DFT results

clean anatase TiO2(101), C atom (bonded to 2 H, C and S) of intact adsorbed BuSH, adsorbed at an areal density of 0.86/nm²
functional: r2SCAN on r2SCAN+rVV10 geometries
ground-state Bader charge of C: -0.03 e
net Bader charge of the core-ionized carbon atom, core-hole charge included: -1.07 e
Bader electrons gained by the adsorbate upon core-hole creation (overestimates the charge transfer): 0.13

clean AlN(10-10) slab, C atom (bonded to 3 H and C) of adsorbed Pt(MeCp)Me3 (with a ligand detached from its metal), adsorbed at an areal density of 1.08/nm²
functional: r2SCAN on r2SCAN+rVV10 geometries
remark: partly dissociated, with a bond stretched by over 18%
ground-state Bader charge of C: 0.01 e
net Bader charge of the core-ionized carbon atom, core-hole charge included: -1.15 e
Bader electrons gained by the adsorbate upon core-hole creation (overestimates the charge transfer): 0.16